Calculated properties

| Compound | Symmetry | Functional | Result | observed |
|---|---|---|---|---|
| NH4VCl3 | P-43m, #215 | r2SCAN+rVV10 | crystal density 2.42 g/cc; E_compound − E_competing phases 27 meV atom⁻¹; atomisation energy per atom 3.59 eV/atom | - |
| silver chromium diselenide | Fd-3m, #227 | r²SCAN | crystal density 6.66 g/cc; E_compound − E_competing phases 51 meV atom⁻¹; atomisation energy per atom 3.38 eV/atom | - |
| Ni2AlSi | P21 | r²SCAN | crystal density 6.25 g/cc; E_compound − E_competing phases 12 meV atom⁻¹; atomisation energy per atom 4.96 eV/atom; total DOS at the Fermi energy 0.36 per eV per atom | - |
| Na2PdTe | Cmcm | r²SCAN | crystal density 4.78 g/cc; atomisation energy per atom 2.88 eV/atom | - |
| divanadium pentoxide | Pmmn, #59 | GGA-PBE | crystal density 3.00 g/cc; E_compound − E_competing phases 12 meV atom⁻¹; atomisation energy per atom 6.06 eV/atom | density = 3.32 g/cm³ (293 K), cohesive energy = 5.68 eV per atom (atomization enthalpy at 298 K, from measured heats, thermochemical cycle) |
| hafnium oxysulfide | P213, #198 | GGA-PBE | crystal density 8.06 g/cc; E_compound − E_competing phases 6 meV atom⁻¹; atomisation energy per atom 6.71 eV/atom | - |
| CsOH·3H2O | Cm, #8 | r2SCAN+rVV10 | crystal density 2.89 g/cc; E_compound − E_competing phases 18 meV atom⁻¹; atomisation energy per atom 3.58 eV/atom | - |
| europium scandium oxide (Eu2Sc2O5) | Ima2, #46 | r²SCAN | crystal density 5.97 g/cc; E_compound − E_competing phases 67 meV atom⁻¹; atomisation energy per atom 6.41 eV/atom | - |